orthorhombic germanium monoselenide, isolated sheet, 2 layers; rev-vdW-DF2; average nearest-neighbor distance ⟨d_NN⟩ 2.553 angstrom; vertical height h between the lowest and highest atoms 8.117 angstrom; mean layer spacing 5.545 angstrom
Al₂CuIr, film with its surfaces parallel to the (110) planes, about 8 Å thick, with Ga for the outermost Al; PBEsol; average nearest-neighbor distance ⟨d_NN⟩ 2.536 angstrom; vertical height h between the lowest and highest atoms 6.751 angstrom; distance from a substituted site to the nearest host atom in the film 2.571 angstrom
TaGeSi(010) surface (Fdd2, #43), 8.7 Å film; LDA; average nearest-neighbor distance ⟨d_NN⟩ 2.571 angstrom; geometric slab thickness excluding atomic radii 6.992 angstrom; closest atom–atom distance 2.499 angstrom
IrCoSi₄(101) surface (P4/mmm, #123), 12.8 Å film; PBE; average nearest-neighbor distance ⟨d_NN⟩ 2.307 angstrom; geometric slab thickness excluding atomic radii 10.90 angstrom; closest atom–atom distance 2.253 angstrom